Task: estimate the r²SCAN on HSE06 geometries result for a pair made of a Si vacancy and an interstitial F atom in Si (charge 0, spin 1/2, about Cs symmetry, nucleus: Si with 4 Si at 2.35 to 2.36 Å, 3.72 Å from the atom with the most spin).
Answer: Voronoi spin population of the atom 0.039 electrons